DFT results

Within PBEsol, the band of the bend of NH bonded to two Si (the lower in wavenumber of 2 such; one mode per cell) at the reacting site before the step N-H* + SiMe2(NMe2)2 → N-SiMe2(NMe2)* + HNMe2 on β-Si3N4(0001) with 6.0 NH2 and 6.0 NH per nm² (1.5 nm² cell) (remark: not checked against measurements; less sure, as it couples to atoms that were held) is found to have an infrared intensity per cell for polarization perpendicular to the surface of 13 km/mol.
Within r2SCAN, a Zn atom (bonded to 5 O; to 6 O without the defect; 2.48 Å from the defect) at interstitial H (charge -1; as H on metal; nearest metals In at 1.9 Å, Zn at 1.9 Å, Zn at 2.5 Å, In at 3.2 Å and In at 3.3 Å) in InGaZnO4 (amorphous, quench rate = 3 K/ps) (remark: such values missed their lab check; a learned potential made the glass; usually not the lowest form at this charge; includes a lasting rearrangement of the glass; the sign means little, as η is near 1) is found to have a ⁶⁷Zn quadrupole coupling C_Q (eQV_zz/h) of 21.1 MHz and a quadrupole asymmetry parameter η of 0.98.
Within r2SCAN-D4//PBE0-D3(BJ), the gas-phase reaction SeH(NEtMe) → Se + HNEtMe (remark: not checked against measurements) is found to have a reaction enthalpy change, ΔH_rxn (298 K) of 131.9 kJ/mol.
Within r2SCAN+rVV10, the reaction O-AlMe2* + OH → O-AlMe(CH2)* + H2O (hydrogen abstraction by a radical; following O-H* + AlMe3 → O-AlMe2* + CH4; the grafted Al is bonded to one O and one OH of the surface) on (101) surface of α-cristobalite SiO2 with 4.9 Q³ silanols per nm² (cell area 1.63 nm²) is found to have a computed E_gap (thin slab, incl. surface states, before reaction) of 5.11 eV and a computed final-state band gap E_g of the thin slab (with surface states, without any gas-phase product) of 3.01 eV.